DFT results

When one C atom on free-standing monolayer 1H-MoS2 with two S vacancies, one in each face and as close as they can be (at the transition state for passing through) is calculated with r2SCAN+rVV10, the distance d from the membrane midplane is 0.00 angstrom, the C Bader charge is -1.24 e, the atomic magnetic moment of C, integrated over the PAW sphere is 0.00 μ_B, the shortest guest–sheet C–Mo distance is 1.93 angstrom, the maximum atomic displacement in the sheet is 0.29 angstrom and the sheet deformation energy is 1.26 eV.
We ran r2SCAN+rVV10 on single Sr atom on freestanding monolayer 1H-MoSe2 with a V_Mo defect (where it lands) (remark: this method missed its lab check) and found that its vertical distance from the sheet midplane is 3.49 angstrom.
When Re single atom + V_Se(top) + V_Se(bottom), nearest pair, in free-standing 1T-PtSe2 monolayer (at the transition state for passing through) is calculated with r2SCAN+rVV10, the vertical distance from the sheet midplane is 1.23 angstrom, the Bader charge on the Re atom is 0.83 e, the Hirshfeld moment on Re is 2.62 μ_B, the total magnetic moment is 3 μ_B, the nearest-neighbor Re–Pt distance is 2.45 angstrom and the nearest-neighbor Re–Se distance is 2.63 angstrom.
When single Mo atom on free-standing ML 1H-MoS2 with a pair of nearest-neighbour vacant S columns (at the transition state for passing through) is calculated with r2SCAN+rVV10, the vertical distance from the sheet midplane is 0.43 angstrom, the Bader charge on the Mo atom is 0.77 e and the Hirshfeld moment on Mo is 0.10 μ_B.
When single Nb atom on free-standing ML 1H-WSe2 with a pair of nearest-neighbour vacant Se columns (where it lands) is calculated with r2SCAN+rVV10 (remark: this method missed its lab check), the vertical distance from the sheet midplane is 1.67 angstrom.
When one Cs atom on free-standing monolayer 1H-MoTe2 with two Te vacancies, one in each face and as close as they can be (at the transition state for passing through) is calculated with r2SCAN+rVV10, the vertical distance from the sheet midplane is 3.08 angstrom, the Bader charge on the Cs atom is 0.81 e, the Hirshfeld moment on Cs is 0.01 μ_B, the total magnetic moment is 1 μ_B, the nearest-neighbor Cs–Te distance is 3.77 angstrom and the nearest-neighbor Cs–Mo distance is 4.11 angstrom.
We ran r2SCAN+rVV10 on one Y atom on free-standing monolayer 1H-MoSe2 with two neighbouring empty Se columns (at the transition state for passing through) (remark: the highest hop lies on one face, not in the crossing) and found that its vertical distance from the sheet midplane is 2.44 angstrom, its Bader charge on the Y atom is 1.58 e, its Hirshfeld moment on Y is 0.10 μ_B, its total magnetic moment is 1 μ_B, its nearest-neighbor Y–Se distance is 2.67 angstrom and its nearest-neighbor Y–Mo distance is 2.77 angstrom.
When one Hf atom on free-standing 1H-MoS2 single layer with one column of S (upper and lower) substituted by O (at the transition state for passing through) is calculated with r2SCAN+rVV10, the vertical distance from the sheet midplane is 0.62 angstrom, the Bader charge on the Hf atom is 2.02 e, the Hirshfeld moment on Hf is 0.00 μ_B, the total magnetic moment is 0.0 μ_B, the nearest-neighbor Hf–O distance is 1.95 angstrom and the nearest-neighbor Hf–Mo distance is 2.56 angstrom.